{"formula": "TaFeP", "sg": "Pnma", "xc": "PBEsol", "formation energy [eV per atom]": -1.0}
{"formula": "CsSb(PO4)2", "sg": "P-3", "xc": "HSE06", "formation energy [eV per atom]": -2.1}
{"formula": "Zr2WB3", "sg": "Cmcm", "xc": "PBE", "formation energy [eV per atom]": -0.6}
{"formula": "V3Be", "sg": "Pm-3n", "xc": "r2SCAN", "formation energy [eV per atom]": 0.0}
{"formula": "Y8Ge3I8", "sg": "R-3m", "xc": "r2SCAN+rVV10", "formation energy [eV per atom]": -1.4}
{"formula": "Lu2Os3Al", "sg": "P6_3/mmc", "case": "spin polarisation off", "xc": "r2SCAN", "formation energy [eV per atom]": -0.5}
{"formula": "BaLaCuS3", "sg": "Cmcm", "xc": "r2SCAN+rVV10", "formation energy [eV per atom]": -2.0}
{"formula": "V(OH)3", "sg": "Cc", "xc": "r2SCAN", "formation energy [eV per atom]": -1.6}
{"formula": "CsY5CoI8", "sg": "P2/m", "xc": "r2SCAN", "formation energy [eV per atom]": -1.3}
{"formula": "Ni3Zn", "sg": "Pm-3m", "xc": "r2SCAN", "formation energy [eV per atom]": -0.1}
{"formula": "Ca2Ni3F12", "sg": "R3", "xc": "r2SCAN+U", "formation energy [eV per atom]": -2.7}
{"formula": "Co2Ga5Ge", "sg": "C2/m", "xc": "r2SCAN", "formation energy [eV per atom]": -0.1}
{"formula": "Hf6Al2O", "sg": "I4/mmm", "xc": "r2SCAN", "formation energy [eV per atom]": -0.7}
{"formula": "BaYFe2O5", "sg": "P4/mmm", "xc": "PBE", "formation energy [eV per atom]": -2.2}
{"formula": "RbGd2SbS2", "sg": "P6_3/mmc", "xc": "PBE", "formation energy [eV per atom]": -1.6}
{"formula": "MgMnVF6", "sg": "P4_2nm", "xc": "r2SCAN+U", "formation energy [eV per atom]": -3.3}